Simulation summary

r2SCAN+D3(BJ) predicts that CuAgN$_{2}$C$_{2}$O$_{2}$ (P$\bar{1}$) (P$\bar{1}$ configuration, 0% heteroatomic pairs) has a density of states within about 0.4 eV of the Fermi energy of 0.225 states/eV per atom.
SevenNet-l3i5 (machine-learned potential) gives NaLiHfTeO$_{6}$ (R3) a polycrystalline shear modulus in the Voigt-Reuss-Hill approximation of 24.93 GPa, an isotropic Young's modulus in the Voigt–Reuss–Hill (VRH) scheme of 65.97 GPa, an elastic stiffness coefficient c$_{11}$ of 185.0 GPa, an elastic stiffness coefficient c$_{12}$ of 98.99 GPa, an elastic stiffness coefficient c$_{13}$ of 18.90 GPa and an elastic stiffness coefficient c$_{33}$ of 54.68 GPa.
HSE06+D3 gives ScSbSe$_{3}$ (P2$_{1}$/m) (under biaxial strain of +1.6% in the (001) plane, other dimensions fixed) a m$_{e}$* of 0.58 m_0.
PBEsol predicts that MnCoAl (I4mm) has a density of states within about 0.2 eV of the Fermi energy of 0.994 states/eV per atom, an average electron speed at the Fermi level of 2.003 10⁵ m/s, a spin polarization near E$_{F}$ of 39.53 %, a polycrystalline shear modulus in the Voigt-Reuss-Hill approximation of 87.90 GPa, an isotropic Young's modulus in the Voigt–Reuss–Hill (VRH) scheme of 222.6 GPa and an elastic stiffness coefficient c$_{11}$ of 241.1 GPa.
MACE-MPA-0+D3(BJ) (machine-learned potential) gives Ga$_{5}$Al$_{3}$Te$_{3}$Se$_{5}$ (P3m1) a bulk modulus of 33 GPa.
PBEsol gives Zr$_{6}$WPd (I4/mmm) a density of states within about 0.2 eV of the Fermi energy of 1.155 states/eV per atom, a polycrystalline shear modulus in the Voigt-Reuss-Hill approximation of 43.56 GPa, an isotropic Young's modulus in the Voigt–Reuss–Hill (VRH) scheme of 116.5 GPa, an elastic stiffness coefficient c$_{11}$ of 179.4 GPa, an elastic stiffness coefficient c$_{12}$ of 95.95 GPa and an elastic stiffness coefficient c$_{13}$ of 95.59 GPa.
HSE12s predicts that TaNb$_{2}$W$_{4}$Ru (R$\bar{3}$m) has a mean atomic volume of 16 Å³/atom.
PBEsol+DMFT gives Hf2ZrNbS8 (P3m1) a calculated band gap of 0.0 eV.
PBEsol+SOC predicts that CoPt$_{2}$Pd$_{5}$ (I4/mmm) (FM ordering) has a net magnetization of 0.5 Bohr magnetons per atom.
r2SCAN+D3(BJ) predicts that Sr$_{3}$Bi$_{2}$S$_{4}$Te$_{2}$ (R$\bar{3}$m) has an elastic stiffness coefficient c$_{13}$ of 22.28 GPa, an elastic stiffness coefficient c$_{33}$ of 47.19 GPa, an elastic stiffness coefficient c$_{44}$ of 22.46 GPa and a Voigt-Reuss-Hill Poisson ratio ν$_{VRH}$ of 0.242.
r2SCAN gives Mn$_{4}$ZnGaN$_{2}$ (P$\bar{6}$m2) a mean atomic volume of 11 Å³/atom.
WC gives MnAu8Cu2 (C2/m) a calculated band gap of 0.0 eV.
BEEF-vdW gives Ti$_{2}$V$_{4}$MoWSi$_{4}$ (Cm) a density of states within about 0.4 eV of the Fermi energy of 0.737 states/eV per atom.
RPA@r2SCAN gives Au$_{2}$GeO$_{3}$ (Imm2) a ΔE$_{f}$ of -0.6 eV atom⁻¹.
HISS predicts that CaCoGe (P4/nmm) (under 6 GPa pressure) has a mean atomic volume of 17 Å³/atom.
MS2 predicts that magnesium orthosilicate (Mg$_{2}$SiO$_{4}$) (P$\bar{3}$m1) (under biaxial strain of -2.4% in the (0001) plane, other dimensions fixed) has a harmonic mean of the directional hole effective masses of 3.372 m_0, an elastic strain energy of 11.27 meV atom⁻¹ and a half-trace of the in-plane stress tensor (compression negative) of -7.414 GPa.
PBEsol+DMFT predicts that Ta$_{2}$RhAuCo$_{2}$Cd$_{2}$ (P$\bar{4}$m2) has a highest long-lived on-site d-electron moment in the paramagnetic (PM) phase of 0.803 μB, a largest instantaneous d-shell moment m$_{inst}$ of 1.544 μB and a mass enhancement factor of 1.908.
SCAN gives IrGa (Pnma) a reflectance R at λ = 589 nm of 52.90 %, a refractive index at 589 nm of 3.450, an imaginary refractive index (589 nm) of 3.081, a refractive index at 193 nm of 2.478 and an imaginary refractive index (193 nm) of 2.235.
MACE-MPA-0 (machine-learned potential) gives Ta$_{3}$As$_{4}$ (I4/mmm) a lowest zone-center optical phonon frequency (negative if imaginary) of 59.37 cm^-1.
PBEsol gives Pb$_{4}$MnSe$_{4}$Te (I$\bar{4}$) a ΔE$_{f}$ of -0.4 eV atom⁻¹.
r2SCAN gives Pd$_{2}$CoSn (F$\bar{4}$3m) a mass density of 10.45 g/cm^3, a mean NN distance of 2.721 angstrom, an a-axis length of 6.284 angstrom and a ⟨d$_{NN}$⟩ (Pd site, 8-fold coordination) of 2.721 angstrom.
r2SCAN+SOC predicts that CBrN (P4/nmm) (at 1 GPa) has a calculated band gap of 5.4 eV.
PBEsol gives SnGeSSe (P2/m) a calculated band gap of 0.0 eV.
r2SCAN predicts that CdPb4Te5 (I4/mmm) has a ΔE$_{f}$ of -0.5 eV atom⁻¹.